HfO2/SiO2 bilayer on (001)-oriented Si0.75Ge0.25 epitaxially strained to the Si lattice, Si atom (bonded to 3 Si at 2.35 to 2.37 Å and 1 Ge at 2.39 Å; 3.9 Å from the defect's centre; 7.3 Å into the Si0.75Ge0.25 from the Si0.75Ge0.25/SiO2 interface at the channel's upper face) at a Si vacancy (charge 0; spin moment 2 μB; 7.3 Å into the Si0.75Ge0.25 from the Si0.75Ge0.25/SiO2 interface at the channel's upper face) in a stack | PBEsol ΔSCF on HSE06 geometries (remark: atoms' shifts narrowly missed their lab check; one small model of the interface; the alloy is an ordered stand-in; the frozen core made Si's shifts 12% too large in test molecules) | initial-state part of the Si 2p shift (relative to the same atom without the defect): -0.10 eV | final-state (screening) part of the Si 2p shift (relative to the same atom without the defect): -0.06 eV